Computed values

## BaCaTi2O6 (P4mm), +1.5% biaxial strain in the (001) plane
GGA-PBE results
remark: doubtful
hole mass (harmonic mean over directions): 1.571 m_e

## tetragonal LaLuAl₂O₆ (No. 121), +1.2% uniaxial deformation along [001]
PET-OMAD-S (machine-learned potential) results
energy relative to the unstrained cell: 1.138 meV/atom
uniaxial stress, positive in tension: 2.967 GPa

## monoclinic TiReS₂Se₂ (No. 6), under biaxial strain of +2% in the (001) plane
DFT-LDA results
density of states within about 0.4 eV of the Fermi level: 0.529 states/eV per atom

## tetragonal InGaAsSb (No. 119)
r²SCAN results
energy of formation: -0.3 eV per atom